Calculated properties

Calculations on Sc3RhC4 (Immm) with DFT (r2SCAN) yield an elastic stiffness C11 of 273 GPa, an elastic stiffness C12 of 132 GPa, an elastic stiffness C13 of 93.4 GPa, an elastic stiffness C22 of 388 GPa, an elastic stiffness C23 of 128 GPa and an elastic stiffness C33 of 374 GPa. With DFT (r2SCAN), we obtain for FeRh2Ir5 (No. 139) an elastic stiffness C11 of 499 GPa, an elastic stiffness C12 of 239 GPa, an elastic stiffness C13 of 224 GPa, an elastic stiffness C33 of 488 GPa, an elastic stiffness C44 of 224 GPa and an elastic stiffness C66 of 228 GPa. With r2SCAN+rVV10, we obtain for C6H17NO2P2 (No. 2) an elastic stiffness C11 of 26.2 GPa, an elastic stiffness C12 of 10.6 GPa, an elastic stiffness C13 of 8.6 GPa, an elastic stiffness C22 of 18.3 GPa, an elastic stiffness C23 of 10.0 GPa and an elastic stiffness C33 of 26.5 GPa. With DFT (r2SCAN), we obtain for FeSn2 (No. 12) an elastic stiffness C46 of -7.7 GPa. Calculations on MnNbO4 (No. 12) with r2SCAN+U yield an elastic stiffness C44 of 35.3 GPa, an elastic stiffness C55 of 39.9 GPa, an elastic stiffness C66 of 45.8 GPa, an elastic stiffness C15 of -4.3 GPa, an elastic stiffness C25 of -11.8 GPa and an elastic stiffness C35 of 9.5 GPa. With DFT (r2SCAN), we obtain for ZrPd3Si3 (No. 63) an elastic stiffness C11 of 270 GPa, an elastic stiffness C12 of 142 GPa, an elastic stiffness C13 of 143 GPa, an elastic stiffness C22 of 252 GPa, an elastic stiffness C23 of 107 GPa and an elastic stiffness C33 of 186 GPa. With r2SCAN+rVV10, we obtain for frolovite (Ca[B(OH)4]2) an elastic stiffness C45 of -3.5 GPa, an elastic stiffness C46 of 5.9 GPa and an elastic stiffness C56 of -1.9 GPa. With DFT (r2SCAN), we obtain for Rh4Cu (No. 87) an elastic stiffness C16 of -37.1 GPa. Calculations on Mg2Ga3Al2 (P-1) with DFT (r2SCAN) yield an elastic stiffness C24 of -8.4 GPa, an elastic stiffness C25 of -0.2 GPa, an elastic stiffness C26 of 1.8 GPa, an elastic stiffness C34 of 9.5 GPa, an elastic stiffness C35 of -0.8 GPa and an elastic stiffness C36 of -1.0 GPa. Calculations on SrCd(SeO3)2 (No. 14) with DFT (r2SCAN) yield an elastic stiffness C46 of 4.5 GPa. With DFT (r2SCAN), we obtain for Th5Pb3 (No. 193) an elastic stiffness C11 of 129 GPa, an elastic stiffness C12 of 67.9 GPa, an elastic stiffness C13 of 34.6 GPa, an elastic stiffness C33 of 139 GPa and an elastic stiffness C44 of 27.1 GPa. With DFT (r2SCAN), we obtain for GdTa4O12 (Pm) an elastic stiffness C46 of 3.5 GPa. With DFT (r2SCAN), we obtain for IrSbP (No. 14) an elastic stiffness C44 of 100 GPa, an elastic stiffness C55 of 93.5 GPa, an elastic stiffness C66 of 122 GPa, an elastic stiffness C15 of 17.5 GPa, an elastic stiffness C25 of -21.8 GPa and an elastic stiffness C35 of -22.1 GPa. With r2SCAN+U, we obtain for Ba2V3F10 (No. 12) an elastic stiffness C44 of 30.5 GPa, an elastic stiffness C55 of 22.7 GPa, an elastic stiffness C66 of 29.6 GPa, an elastic stiffness C15 of -1.4 GPa, an elastic stiffness C25 of 1.3 GPa and an elastic stiffness C35 of 8.8 GPa. With DFT (r2SCAN), we obtain for La5Y2In4 (No. 10) an elastic stiffness C46 of 6.4 GPa. With DFT (r2SCAN), we obtain for Cu2CoGa (No. 123) an elastic stiffness C11 of 197 GPa, an elastic stiffness C12 of 147 GPa, an elastic stiffness C13 of 131 GPa, an elastic stiffness C33 of 207 GPa, an elastic stiffness C44 of 92.0 GPa and an elastic stiffness C66 of 105 GPa. With DFT (r2SCAN), we obtain for Cr4Ga (No. 87) an elastic stiffness C16 of 22.9 GPa. With DFT (r2SCAN), we obtain for Ti2Si (I4/mcm) an elastic stiffness C11 of 258 GPa, an elastic stiffness C12 of 104 GPa, an elastic stiffness C13 of 76.2 GPa, an elastic stiffness C33 of 314 GPa, an elastic stiffness C44 of 131 GPa and an elastic stiffness C66 of 101 GPa. With DFT (r2SCAN), we obtain for Sr2Pt4Zn3Al (No. 115) an elastic stiffness C11 of 143 GPa, an elastic stiffness C12 of 58.8 GPa, an elastic stiffness C13 of 93.8 GPa, an elastic stiffness C33 of 150 GPa, an elastic stiffness C44 of 33.6 GPa and an elastic stiffness C66 of 22.8 GPa. With DFT (r2SCAN), we obtain for Sc4RuCu2Al (R-3m) an elastic stiffness C11 of 167 GPa, an elastic stiffness C12 of 83.6 GPa, an elastic stiffness C13 of 54.7 GPa, an elastic stiffness C33 of 199 GPa, an elastic stiffness C44 of 45.0 GPa and an elastic stiffness C14 of -9.8 GPa. Calculations on C10H11BrO (No. 4) with r2SCAN+rVV10 yield an elastic stiffness C46 of -2.5 GPa. With DFT (r2SCAN), we obtain for Bi2PdZrO6 (No. 5) an elastic stiffness C46 of 10.8 GPa. Calculations on Ba2NdCu3O6 (No. 123) with DFT (r2SCAN) yield an elastic stiffness C11 of 220 GPa, an elastic stiffness C12 of 102 GPa, an elastic stiffness C13 of 54.3 GPa, an elastic stiffness C33 of 128 GPa, an elastic stiffness C44 of 27.5 GPa and an elastic stiffness C66 of 80.0 GPa. Calculations on CsScUS5 (No. 63) with r2SCAN+rVV10 yield an elastic stiffness C11 of 95.3 GPa, an elastic stiffness C12 of 20.1 GPa, an elastic stiffness C13 of 23.9 GPa, an elastic stiffness C22 of 50.4 GPa, an elastic stiffness C23 of 30.0 GPa and an elastic stiffness C33 of 65.2 GPa.